Simulation summary

Q: What does r2SCAN+rVV10 give for the Mo monomer on Cu(100) with a quarter of the first-layer atoms replaced by Co (remark: not checked against measurements; functionals disagree on its spin; the added element's arrangement is assumed)?
A: The hopping barrier along the easiest diffusion direction is 0.493 eV and the exchange-mechanism migration barrier of the adatom at the surface is 0.902 eV.